Si at the coincidence interface of Mo(110) with Ti-terminated TiN(111), one solute atom per 0.98 nm², matched at 14:13 surface cells, rotated by 0.8°, TiN strained by 0.2% and -2.7% / r2SCAN (remark: this method missed its lab check; an idealized interface, with no sites tried inside the TiN) / Rice-Wang embrittlement energy per solute atom, signed negative for embrittlers and positive for cohesion enhancers, solute ending up on the Mo fracture surface: -0.72 eV / solute-induced change in work of separation, with the solute on the Mo side after fracture: -0.12 J/m2
amorphous indium gallium zinc oxide with an atomic ratio of In:Ga:Zn = 2:1:3, In atom (bonded to 6 O; 3.95 Å from the defect) at an O vacancy (charge 0; the missing O was bonded to 2 In, 1 Ga and 1 Zn; nearest metals Ga at 1.7 Å, In at 2.1 Å, In at 2.4 Å, Zn at 2.7 Å and Zn at 2.9 Å) / r2SCAN (remark: not checked against measurements; a learned potential made the glass; it may ionize in a larger cell; with the core hole its sign may differ) / In 1s BE shift (initial state only) vs. mean In BE of the defect-free film: 0.23 eV / ΔEB(In 1s, initial state) with respect to the same site in the defect-free cell: 0.06 eV
wurtzite GaN alloyed with Be and Sn at 12.5% and 12.5% of the cation sites, respectively, unstressed, disorder represented by a single Ga36Be6Sn6N48 quasirandom cell / HSE06 (remark: the same calculation in r2SCAN+rVV10 missed its lab check) / high-frequency dielectric constant perpendicular to the c axis: 5.28 / electronic dielectric constant along [0001]: 5.47
single In adatom on hydroxylated α-Al2O3(0001), with 15.3 bridging OH per nm², adsorption only, no surface reaction / HSE06+D3(BJ)//r2SCAN+rVV10 (remark: the same calculation in r2SCAN+rVV10 missed its lab check) / −E_ads, relative to the free atom (positive for stable adsorption): 1.10 eV
0.25 ML O(hcp)/Ru(0001)-(2×2), Ru atom (in O2Ru; bonded to 2 O, and to 2 Ru of the surface) of reacted RuO4 (split into O2Ru (on Ru) and 2 × O (on Ru)), adsorbed at an areal density of 0.99/nm² / r2SCAN ΔSCF on r2SCAN+rVV10 geometries (remark: its lab check passed, but had no case like this; other products may be lower; less sure for a transition metal in a compound) / Ru 3d5/2 binding energy (referenced to the Fermi level, calibrated to one measured line): 281.24 eV / ΔBE(Ru 3d5/2) vs. the substrate peak: 1.25 eV / initial-state part of BE(Ru 3d5/2) − BE(substrate Ru 3d5/2): 1.10 eV / relaxation contribution to the Ru 3d5/2 chemical shift with respect to the substrate peak: 0.15 eV
freestanding HfO2 membrane with (001) faces and 6 cation layers, derived from the tetragonal P42/nmc polymorph, 3.6 × 3.6 × 5.2 Å cell setting, -1.5% equibiaxial strain, adsorbate-free / one-shot HSE06 on r2SCAN+rVV10 orbitals and geometries (remark: not checked against measurements) / surface energy per unit area (mean of both faces, relative to the equally strained crystal): 1.30 J/m2 / energy above the unstrained bulk P21/c phase: 519.4 meV per cation / relative energy of the identically strained bulk counterpart (unstrained monoclinic P21/c bulk taken as zero): 186.1 meV per cation
reaction Mo(N(CH3)2)* + O* → Mo(CH3NCH2)* + OH* on Mo(321) / rev-vdW-DF2 (remark: this method puts whole depositions too far uphill) / reaction energy with each species adsorbed separately: 0.04 eV
free pair of neutral aluminum and cesium atoms, lowest-energy electronic solution found, classical scattering integral over the repulsive part of the pair potential, Cs impact on Al at rest, energy as E_lab / scalar-relativistic r2SCAN (remark: not checked against measurements) / nuclear stopping cross section per target atom at a projectile energy of 593 eV: 763 eV Å² / nuclear stopping cross section per target atom at a projectile energy of 1778 eV: 1260 eV Å² / nuclear stopping cross section per target atom at a projectile energy of 5926 eV: 2070 eV Å² / nuclear stopping cross section per target atom at a projectile energy of 17777 eV: 2910 eV Å²
gas-phase reaction MoO2Br2 + C6H5OH → MoO2(OC6H5)Br + HBr, second reactant: a molecular model of a phenolic hydroxyl; surface modeled: an oxidised carbon mask, or a resist / PW6B95-D3(BJ)//ωB97X-D3(BJ) (remark: not checked against measurements) / ΔH‡(298 K) relative to separated reactants on the singlet surface: 49.8 kJ mol⁻¹
Σ11 (113)[1-10] symmetric tilt grain boundary in bcc Nb / LAK + Landauer transport (remark: the same calculation in r2SCAN missed its lab check) / resistance-area product: 0.624 fΩ m² / average probability of electron reflection: 54.0 % / G/A (Landauer): 0.8648 ×10¹⁵ S/m²
hydroxylated β-Ga2O3(010) at a terminal OH coverage of 5.8 nm⁻² and a bridging OH coverage of 5.8 nm⁻², Hf atom (in Cl3Hf; bonded to 3 Cl, and to 3 O of the surface) of the adsorbed product of the step O-H* + HfCl4 → O-HfCl3* + HCl, adsorbed at an areal density of 0.73/nm² / HSE06 ΔSCF on r2SCAN+rVV10 geometries (remark: its lab check passed, but had no case like this; its calibration, in a metal, may not carry over; the product may have lower forms; less sure for a transition metal in a compound) / Hf 4f7/2 BE (vs. E_vac of the adsorbate-free surface, one-point calibration to experiment): 22.43 eV
one Pd atom on free-standing pristine monolayer 1H-NbS2 / rev-vdW-DF2 (remark: the same calculation in r2SCAN+rVV10 missed its lab check) / −ΔE_ads at the most stable site, relative to the free atom: 3.31 eV / penetration transition-state energy vs. free atom: -0.39 eV / energy relative to bulk Pd at its deepest site: 0.71 eV / energy at the through-sheet saddle point with respect to bulk palladium: 3.63 eV
2H-molybdenum disulphide, Ba_Mo / r2SCAN+rVV10 with HSE06 band edges (remark: not converged with the cell's size; such peaks were too low in GaN) / peak photon energy emitted if electron capture by the 0 charge state is radiative: 1.03 eV
amorphous indium gallium zinc oxide with an atomic ratio of In:Ga:Zn = 1:3:2, Ga atom (neighbours O at 1.84, 1.85, 1.85 and 1.87 Å; nearest metal Ga at 2.96 Å), sample 7, generated by quenching, no defect introduced / HSE06 ΔSCF on r2SCAN geometries (remark: not checked against measurements; a learned potential made the glass) / ΔEB(Ga 2p) with respect to the pristine-film Ga average: 0.10 eV
Cu3Al (space group Pmmn, No. 59), V_Cu-V_Al divacancy, a < b setting / RPBE + transition-state theory with r2SCAN vibrations (remark: the same calculation in r2SCAN missed its lab check on diffusion in compounds; its lowest form is 2 × Cu vacancy plus Cu on Al's site; a lower path may exist) / log10 of the defect diffusion coefficient along the a axis in cm²/s at 300 °C: -9.2
the gas-phase dissociative electron attachment e⁻ + HMe-amd → CH3NHCNCH3⁻ + CH3, parent molecule: N,N'-dimethylacetamidine / ωB97M-V//ωB97X-D3(BJ) (remark: not checked against measurements) / reaction threshold energy from thermochemistry at 0 K: 2.94 eV
wurtzite AlN (space group P63mc), interstitial O, neutral, 1e20 defects/cm³, averaged over directions / PBEsol (partly with r2SCAN force constants) + T-matrix and Boltzmann transport (remark: the same calculation in r2SCAN missed its lab check) / reduction in lattice thermal conductivity at 300 K: 45 % / defect contribution to the thermal resistivity at 300 K: 2.6 m K/kW
amorphous indium gallium zinc oxide with an atomic ratio of In:Ga:Zn = 2:2:1, Ga atom (bonded to 4 O; 3.59 Å from the defect) at interstitial H (charge +1; as a hydroxyl; nearest metals Ga at 2.3 Å, Zn at 2.5 Å, Zn at 2.9 Å, In at 3.0 Å and In at 3.1 Å) / LAK on r2SCAN geometries (remark: such values missed their lab check; a learned potential made the glass) / NQCC C_Q for Ga-71: 14.9 MHz
transition state of the gas-phase reaction Ru(tmm)(CO)2 + HOSiH2OSiH2OH → RuH(OSiH2OSiH2OH)(tmm)(CO)2, singlet path; second reactant: a molecular model of a pair of neighbouring silanols; surface modeled: silica; tmm: trimethylenemethane / ωB97X-D3(BJ) / magnitude of ν_imag: 947 cm-1 / length of the additional C-H bond between the two reactants: 1.82 angstrom / MBO(C–H) for the additional bond between reactants 1 and 2: 0.13 / total Hirshfeld charge of the reactant 1 fragment: 0.28 e
an interstitial O2 molecule in amorphous In-Ga-Zn oxide (In:Ga:Zn = 1:2:1), charge -1, as a superoxide ion, with O bonded to In at 2.40 Å, and O bonded to Ga at 2.29 Å, In at 2.50 Å / r2SCAN (remark: a learned potential made the glass) / O–O bond distance: 1.326 angstrom / highest defect-mode frequency in the harmonic, fixed-host approximation: 1181 cm-1 / average partial charge of that oxygen from Bader analysis: -0.41 e
bare Cu(111), surface Cu atom (bonded to 9 Cu, and to Si and I of the adsorbate; level with the adsorbate-free surface's top heavy atom) beside reacted SiH2I2 (split into H2ISi (on Cu) and I (on Cu)), coverage 1.14 per nm² / r2SCAN on r2SCAN+rVV10 geometries (remark: other products may be lower) / ground-state partial charge on Cu from Bader analysis: -0.01 e / Bader charge on Cu in the core-hole state, including the charge of the hole: 0.52 e
S-site H in free-standing 1T-HfS2 single layer / r2SCAN+rVV10 (remark: depends on the cell's size; a lower bound, as the guest's own compounds aren't counted; not checked against measurements) / defect formation energy in the neutral charge state, Hf-rich limit, H2 gas as the H reservoir: 0.16 eV / defect formation energy in the neutral charge state, S-rich limit, H2 gas as the H reservoir: 2.77 eV
NH2/NH-terminated amorphous Si3N4 (4.3 NH2/nm², 4.3 NH/nm²), reaction N-H* + Ru(tmm)(CO)3 → N-Ru(CO)3(tmm·H)* (Ru(tmm)(CO)3 = tricarbonyl(trimethylenemethane)ruthenium) at a full inhibitor layer of butylamine (bound by BuNH2 → C4H11N*; 1.7 per nm²), cell footprint 1.16 nm² / r2SCAN+rVV10 (remark: an unconfirmed saddle; one patch of a glass that a learned potential made; the slab has a lower form) / H–C distance of the forming or breaking bond in the activated complex: 2.44 angstrom / Ru–N distance of the forming or breaking bond in the activated complex: 2.99 angstrom / N–H distance of the forming or breaking bond in the activated complex: 1.01 angstrom / Ru–C distance of the forming or breaking bond in the activated complex: 3.07 angstrom
the aqueous cleavage of the Si-O bond of Si(OH)3-OSiF3 (a cluster model of SiO2) by water (helped by H3PO4), 3 further explicit waters, etchant at 1 mol/L, associative path / ωB97M-V/C-PCM//B3LYP-D4 (remark: this method missed its lab check; the change with temperature is unreliable) / common logarithm of the transition-state theory (TST) rate per bond per second in 1 molar etchant at 80 °C: -1.8 / common logarithm of the transition-state theory (TST) rate per bond per second in 1 molar etchant at 160 °C: -1.4
wurtzite ZnO containing 50 at.% magnesium relative to total cations, (0001) layer biaxially strained by +3%, one Zn24Mg24O48 quasirandom cell, no configurational averaging / PBEsol (remark: not checked against measurements) / a lattice parameter: 3.352 angstrom / cell length c: 4.932 angstrom
Ge(OH)3-NHGe(OH)3 + HF/H3O⁺ reaction (aq, Ge–N cleavage, cluster model of oxidized Ge nitride surface), 3 extra explicit H2O, [preassociated etchant] = 1 M, associative mechanism / LC-ωPBE-D3(BJ)/SMD//B3LYP-D4 (remark: this method missed its lab check; the change with temperature is unreliable) / log10 of the Eyring rate constant per bond (s⁻¹) at 80 °C and 1 M preassociated etchant: 7.4
aqueous [Cu(C2H7NO)(OH)], linear, singlet, ligand bound by 1 amine N, protonated at alcohol O; ligand, in any protonation state: ethanolamine / B3LYP-D4/C-PCM with 12 explicit outer waters / mean coordination bond length ⟨Cu–N(amine)⟩: 1.922 angstrom / Cu–O(H) bond length (avg.): 1.864 angstrom / H-bond count with outer waters (solute as donor): 2 / number of H-bonds accepted from outer-shell waters: 4
3-atom Mo cluster on TiN(111), with a full layer of O in the places of the next N, and H on one O in three, adsorption only, no surface reaction / PBEsol (remark: the same calculation in r2SCAN+rVV10 missed its lab check; rests on an intact structure that is metastable against reacting with the surface; an idealized termination; the flat form isn't level) / energy of the heaped or upright form less the flat-lying form: 0.00 eV
bare W(110), tricarbonyl(trimethylenemethane)ruthenium adsorbed on a full inhibitor layer of (dimethylamino)trimethylsilane (bound by SiMe3(NMe2) → SiC5H14N* + ½ H2; 2.0 per nm²), 1.48 nm² cell, gas at 10 Pa / transition-state theory on r2SCAN+rVV10 (remark: not checked against measurements; it binds more strongly between the inhibitors; with estimated vibrations) / log10(θ) at adsorption-desorption equilibrium for the intact molecule, 250 °C, reactions ignored: -10.7
gas-phase dissociative ionization e⁻ + Sc(vinyl)Cl2 → ScCl2 + C2H3⁺ + 2 e⁻ / CCSD(T)//ωB97X-D3(BJ) (remark: not checked against measurements) / reaction threshold energy from thermochemistry at 0 K: 12.51 eV
L11 PtCu (space group R-3m, No. 166), (10-10) single crystal, transport along [-12-10], fully diffuse surface scattering (p = 0) / r2SCAN + a Boltzmann size-effect model (remark: not checked against measurements; its bulk resistivity comes from a calculation that missed its lab check) / 295 K resistivity of a square nanowire, 5 nm × 5 nm cross-section: 9.91 μΩ·cm / 295 K resistivity of a square nanowire, 10 nm × 10 nm cross-section: 6.84 μΩ·cm / 295 K resistivity of a square nanowire, 20 nm × 20 nm cross-section: 5.09 μΩ·cm
HfZrO4 (space group Pc), Al on Zr's site, polar orthorhombic phase, Hf and Zr in alternate (001) planes, charge 0, spin 1/2, about C1 symmetry, nucleus: Hf with 7 O at 2.01 to 2.35 Å, 2.35 Å from the atom with the most spin / HSE06 (remark: a lower, rearranged state exists; the isotropic part lacks core polarization) / isotropic hyperfine coupling constant of ¹⁷⁷Hf: -9.81 MHz / ¹⁷⁷Hf anisotropic hyperfine parameter b (A∥ = a + 2b): -0.12 MHz